## γ-Ge3N4 (space group Fd-3m)
r2SCAN with independent particles and HSE06's gap, where absorption reaches 1 per μm results
remark: by direct transitions alone, 0.51 eV above the indirect gap
photon energy at which the absorption coefficient reaches 1 μm⁻¹: 3.95 eV

## Cu2ZnSnS4 (space group Pmn21)
r2SCAN+rVV10 with independent particles and HSE06's gap, where absorption reaches 1 per μm results
photon energy at which the absorption coefficient reaches 1 μm⁻¹: 1.32 eV

## CuI6RbZn (space group P2, no. 3)
r2SCAN+rVV10 with independent particles and HSE06's gap, where absorption reaches 1 per μm results
remark: by direct transitions alone, 0.09 eV above the indirect gap
photon energy at which the absorption coefficient reaches 1 μm⁻¹: 1.66 eV

## Br4CCd2Se2 (space group P2/m, no. 10)
r2SCAN+rVV10 with independent particles and HSE06's gap, where absorption reaches 1 per μm results
remark: by direct transitions alone, 1.02 eV above the indirect gap
photon energy at which the absorption coefficient reaches 1 μm⁻¹: 3.29 eV

## BaNb2Se6W (space group P-6, no. 174), gap: own, wavelength: 589, thickness: 500
r2SCAN with independent particles and r2SCAN's gap, where absorption reaches 1 per μm results
photon energy at which the absorption coefficient reaches 1 μm⁻¹: 1.25 eV

## SnO (tin monoxide) (space group P21/c, no. 14)
r2SCAN with independent particles and HSE06's gap, where absorption reaches 1 per μm results
remark: by direct transitions alone, 0.48 eV above the indirect gap
photon energy at which the absorption coefficient reaches 1 μm⁻¹: 2.58 eV

## ordered GaSe0.25S0.75 (space group P3m1, no. 156)
r2SCAN+rVV10 with independent particles and HSE06's gap, where absorption reaches 1 per μm results
photon energy at which the absorption coefficient reaches 1 μm⁻¹: 2.49 eV

## CdO2Sr (space group P63mc, no. 186)
r2SCAN with independent particles and r2SCAN's gap, where absorption reaches 1 per μm results
remark: by direct transitions alone, 0.07 eV above the indirect gap
photon energy at which the absorption coefficient reaches 1 μm⁻¹: 1.73 eV

## MgTi2Rh2Sn2 (space group I-42d)
an independent-particle absorption spectrum (r2SCAN, shifted to HSE06's gap) results
remark: by direct transitions alone, 0.28 eV above the indirect gap
photon energy at which the absorption coefficient reaches 1 μm⁻¹: 1.42 eV

## Ra3Ga2Se6 (space group C2/c)
r2SCAN+rVV10 with independent particles and HSE06's gap, where absorption reaches 1 per μm results
photon energy at which the absorption coefficient reaches 1 μm⁻¹: 3.04 eV

## Cs2TeO3 (cesium tellurite) (space group P-3, no. 147)
an independent-particle absorption spectrum (r2SCAN, shifted to HSE06's gap) results
remark: by direct transitions alone, 0.12 eV above the indirect gap
photon energy at which the absorption coefficient reaches 1 μm⁻¹: 4.85 eV

## CsMoAsO6 (space group P43)
r2SCAN with independent particles and HSE06's gap, where absorption reaches 1 per μm results
remark: by direct transitions alone, 0.12 eV above the indirect gap
photon energy at which the absorption coefficient reaches 1 μm⁻¹: 3.44 eV

## CsF3NV (space group R3m, no. 160)
an independent-particle absorption spectrum (r2SCAN, shifted to HSE06's gap) results
photon energy at which the absorption coefficient reaches 1 μm⁻¹: 5.44 eV
independent-particle electronic dielectric constant: 1.61
V_d: 36.3
difference in optical absorption threshold between polarizations: 0.00 eV
computed absorption onset offset E_onset − E_g: 0.00 eV

## vacancy-ordered double perovskite cesium hexabromostannate (space group Fm-3m, no. 225)
an independent-particle absorption spectrum (r2SCAN, shifted to HSE06's gap) results
photon energy at which the absorption coefficient reaches 1 μm⁻¹: 2.92 eV
independent-particle electronic dielectric constant: 3.40
difference in optical absorption threshold between polarizations: 0.00 eV
computed absorption onset offset E_onset − E_g: 0.42 eV

## SrSbF5 (space group Pbcm)
r2SCAN+rVV10 with independent particles and HSE06's gap, where absorption reaches 1 per μm results
remark: by direct transitions alone, 0.32 eV above the indirect gap
photon energy at which the absorption coefficient reaches 1 μm⁻¹: 6.49 eV

## LiSe2Y (space group Cm, no. 8), gap: HSE06, wavelength: 589, thickness: 500
r2SCAN with independent particles and HSE06's gap, where absorption reaches 1 per μm results
remark: by direct transitions alone, 1.68 eV above the indirect gap
photon energy at which the absorption coefficient reaches 1 μm⁻¹: 2.75 eV

## KTlTe3 (space group C2/c), gap: own, wavelength: 2000, thickness: 500
r2SCAN+rVV10 with independent particles and r2SCAN+rVV10's gap, where absorption reaches 1 per μm results
remark: by direct transitions alone, 0.28 eV above the indirect gap
photon energy at which the absorption coefficient reaches 1 μm⁻¹: 1.19 eV

## Sr2SiP4 (space group I-42d)
r2SCAN+rVV10 with independent particles and HSE06's gap, where absorption reaches 1 per μm results
remark: by direct transitions alone, 0.13 eV above the indirect gap
photon energy at which the absorption coefficient reaches 1 μm⁻¹: 1.57 eV

## Be3As2 (beryllium arsenide) (space group I-42d, no. 122)
an independent-particle absorption spectrum (r2SCAN+rVV10, shifted to HSE06's gap) results
photon energy at which the absorption coefficient reaches 1 μm⁻¹: 2.48 eV
independent-particle electronic dielectric constant: 9.90
difference in optical absorption threshold between polarizations: 0.19 eV
computed absorption onset offset E_onset − E_g: 1.36 eV

## Cl9PTe (space group P4/n, no. 85)
an independent-particle absorption spectrum (r2SCAN+D4, shifted to HSE06's gap) results
photon energy at which the absorption coefficient reaches 1 μm⁻¹: 2.28 eV
independent-particle electronic dielectric constant: 3.74
zero-frequency birefringence at the independent-particle level: 0.014
n(0) (IPA): 1.93
computed absorption onset offset E_onset − E_g: 0.14 eV

## PdBrCl (space group P21/c)
an independent-particle absorption spectrum (r2SCAN+rVV10, shifted to HSE06's gap) results
remark: by direct transitions alone, 0.05 eV above the indirect gap
photon energy at which the absorption coefficient reaches 1 μm⁻¹: 2.40 eV

## BrIn3O (space group R3m, no. 160), gap: own, wavelength: 589, thickness: 500
r2SCAN with independent particles and r2SCAN's gap, where absorption reaches 1 per μm results
photon energy at which the absorption coefficient reaches 1 μm⁻¹: 1.23 eV

## SiBCP (space group R3m)
r2SCAN with independent particles and HSE06's gap, where absorption reaches 1 per μm results
remark: by direct transitions alone, 1.46 eV above the indirect gap
photon energy at which the absorption coefficient reaches 1 μm⁻¹: 3.07 eV

## Br4Cl2Cs2Pd (space group I4/mmm, no. 139)
r2SCAN+rVV10 with independent particles and HSE06's gap, where absorption reaches 1 per μm results
remark: by direct transitions alone, 0.79 eV above the indirect gap
photon energy at which the absorption coefficient reaches 1 μm⁻¹: 2.15 eV

## K2O (space group Pnma)
r2SCAN with independent particles and HSE06's gap, where absorption reaches 1 per μm results
photon energy at which the absorption coefficient reaches 1 μm⁻¹: 3.92 eV

## AgF5Ge (space group I-4, no. 82)
an independent-particle absorption spectrum (r2SCAN+rVV10, shifted to HSE06's gap) results
remark: by direct transitions alone, 0.54 eV above the indirect gap
photon energy at which the absorption coefficient reaches 1 μm⁻¹: 4.75 eV

## SbSI (antimony sulfoiodide) (space group P3m1, no. 156), gap: own, wavelength: 589, thickness: 500
r2SCAN+D4 with independent particles and r2SCAN+D4's gap, where absorption reaches 1 per μm results
photon energy at which the absorption coefficient reaches 1 μm⁻¹: 1.75 eV

## P3S3Zn (space group P-1, no. 2)
r2SCAN+rVV10 with independent particles and HSE06's gap, where absorption reaches 1 per μm results
remark: by direct transitions alone, 0.05 eV above the indirect gap
photon energy at which the absorption coefficient reaches 1 μm⁻¹: 1.68 eV

## K2TeCl4 (space group P4/mmm)
an independent-particle absorption spectrum (r2SCAN, shifted to HSE06's gap) results
remark: by direct transitions alone, 2.43 eV above the indirect gap
photon energy at which the absorption coefficient reaches 1 μm⁻¹: 4.54 eV

## MoO3 (molybdenum trioxide) (space group Pm-3m, no. 221), gap: HSE06, wavelength: 589, thickness: 500
r2SCAN with independent particles and HSE06's gap, where absorption reaches 1 per μm results
remark: by direct transitions alone, 1.10 eV above the indirect gap
photon energy at which the absorption coefficient reaches 1 μm⁻¹: 1.94 eV

## CsS2Sb (space group C2/c, no. 15), gap: HSE06, wavelength: 589, thickness: 500
r2SCAN+rVV10 with independent particles and HSE06's gap, where absorption reaches 1 per μm results
photon energy at which the absorption coefficient reaches 1 μm⁻¹: 2.74 eV

## GeSe (germanium selenide) (space group Cmc21, no. 36)
r2SCAN+rVV10 with independent particles and HSE06's gap, where absorption reaches 1 per μm results
remark: by direct transitions alone, 0.46 eV above the indirect gap
photon energy at which the absorption coefficient reaches 1 μm⁻¹: 1.75 eV